Calculated properties

Task: estimate the PBE result for Li2VO3 [Cc, No. 9] (ferromagnetic (100) sheets with alternating magnetization).
Answer: maximum spin magnetic moment on a single atom 0.675 μ_B and energy relative to the solution obtained from ferromagnetic initial spins 55.44 meV per V atom

Q: What does PBE+D3(BJ) give for ordered Mg0.5Zn0.5O [R-3m, No. 166]?
A: The calculated energy gap is 2.58 eV.
In the lab, Mg0.5Zn0.5O (alloy) shows a band gap of 4.5 eV (film).

Q: What does PBE give for anti-CdI2-type dititanium monoxide?
A: The density of states N(E) averaged over approximately EF ± 0.2 eV is 0.372 states/eV per atom.

Q: What does PBEsol give for hexagonal diamond elemental silicon?
A: The bulk modulus K is 94 GPa.
In experiments on Si (Fd-3m), the bulk modulus is 99 GPa (experimental reference value).

Q: What does PBE give for TiCoZn2 [Fm-3m, No. 225]?
A: The volume is 13.4 Å³ per atom.

Q: What does PBEsol give for C5Si [P3m1, No. 156] (under biaxial strain of -0.75% in the (0001) plane)?
A: The total (electronic + ionic) dielectric constant is 8.0.

Q: What does PET-MAD-S 1.6 (machine-learned potential) give for Nb3AsP2 [Cm, No. 8] (Cm-ordered, unlike-pair fraction 50%)?
A: The ΔE relative to the Cm ordered structure (25% unlike pairs) is 3.213 meV atom⁻¹.

Q: What does PBE+D3(BJ) give for TiSn3S2Se6 [P3m1, No. 156] (at 1.5 GPa)?
A: The lattice parameter along the a axis is 3.707 angstrom, the c lattice constant is 23.01 angstrom, the ρ_calc is 5.712 g/cm³, the avg. NN distance rNN is 2.628 angstrom, the shortest center-to-vertex distance in the Sn coordination polyhedron is 2.594 angstrom and the maximum first-shell Sn–neighbour separation r_max is 2.691 angstrom.

Task: estimate the MACE-MPA-0 (machine-learned potential) result for KAu3O2 [P-3m1, No. 164] (remark: doubtful: it relaxed to a cell whose proportions differ from the given one's by over 8%; without LO-TO splitting).
Answer: highest Γ-point phonon frequency 466 cm^-1

Task: estimate the LDA result for ordered CdS0.125Se0.875 [Pm, No. 6] ([100], [010] shear strain component = +1.5%).
Answer: directionally averaged hole effective mass (harmonic mean) 0.173 m_e, strain-induced change in total energy 0.281 meV atom⁻¹ and shearing stress 0.219 GPa

Task: estimate the PBE+U result for NaCoMnF6 [P42nm].
Answer: lattice parameter along the a axis 4.846 angstrom and c lattice constant 9.764 angstrom

Task: estimate the PET-OMat-S (machine-learned potential) result for Al2Cu [P-3m1, No. 164] (under biaxial strain of +2% in the (0001) plane) (remark: without LO-TO splitting).
Answer: highest Γ-point phonon frequency 357 cm^-1

Task: estimate the PET-MAD-S 1.6 (machine-learned potential) result for ZrSiC2 [P3m1, No. 156].
Answer: frequency of the lowest Γ-point optical mode (negative values denote imaginary frequencies) 76.12 cm^-1

Task: estimate the r2SCAN result for trilithium tantalate [Pmn21, No. 31].
Answer: frequency of the lowest Γ-point optical mode (negative values denote imaginary frequencies) 92.07 cm^-1, average electronic part of the relative permittivity 2.977 and n_avg (long-wavelength limit, mean over directions) 1.726

Q: What does AM05 give for Hf2Ta3C5 [C2/m]?
A: The density of states N(E) averaged over approximately EF ± 0.2 eV is 0.267 states/eV per atom.

Task: estimate the r2SCAN result for PbBi2TiO6 [R3, No. 146].
Answer: bulk modulus K 84 GPa